Calculated properties

Formula; Symmetry; Method; Computed bandgap energy [eV]
tetragonal ordered Ga0.5Al0.5Sb; P-4m2; HSE06@PBE; 0.99
trigonal TiNbGe; P3m1; vdW-DF-cx; 0.00